amorphous indium zinc oxide with an atomic In:Zn ratio of 1:2, O atom (of those within 4 Å) whose 1s level changes most at an O vacancy (charge +2) by LAK on r²SCAN geometries (remark: such values missed their lab check; a learned potential made the glass; some sites aren't minima in HSE06; some sites include a lasting rearrangement of the glass) => mean magnitude of the ¹⁷O quadrupolar coupling constant C_Q over 31 sites 2.99 MHz, lower end of the range of ¹⁷O C_Q magnitudes across 31 sites 1.28 MHz, ¹⁷O C_Q magnitude (max of 31 sites) 5.13 MHz, standard deviation (1σ) of the magnitude of the ¹⁷O quadrupolar coupling constant C_Q over 31 sites 1.06 MHz, unsigned ¹⁷O QCC (C_Q), avg. of the 3 O(2 In, 1 Zn) sites 3.64 MHz, unsigned ¹⁷O QCC (C_Q), avg. of the 8 O(2 In, 2 Zn) sites 2.73 MHz
amorphous gallium zinc oxide with an atomic Ga:Zn ratio of 2:1, O atom (of those within 4 Å) whose 1s level changes most at interstitial H (charge -1) by LAK on r²SCAN geometries (remark: such values missed their lab check; a learned potential made the glass; some sites include a lasting rearrangement of the glass; most sites probably have a lower form) => mean magnitude of the ¹⁷O quadrupolar coupling constant C_Q over 32 sites 4.13 MHz, lower end of the range of ¹⁷O C_Q magnitudes across 32 sites 2.03 MHz, ¹⁷O C_Q magnitude (max of 32 sites) 5.97 MHz, standard deviation (1σ) of the magnitude of the ¹⁷O quadrupolar coupling constant C_Q over 32 sites 1.18 MHz, unsigned ¹⁷O QCC (C_Q), avg. of the 14 O(2 Ga, 1 Zn) sites 4.50 MHz, unsigned ¹⁷O QCC (C_Q), avg. of the 4 O(2 Ga, 2 Zn) sites 2.50 MHz